Calculated properties

wurtzite InSb (11-20) surface (P6₃mc, no. 186), 7.0 Å thick film by PBE => mean nearest-neighbour distance 2.858 Å, distance between the top and bottom atomic planes of the slab 5.194 Å, minimum atomic pair distance r_min 2.840 Å
Be₂CaAs₂ (11-20) surface (P-3m1, no. 164), 9.5 Å thick film by LDA => mean nearest-neighbour distance 2.351 Å, distance between the top and bottom atomic planes of the slab 7.808 Å, minimum atomic pair distance r_min 2.163 Å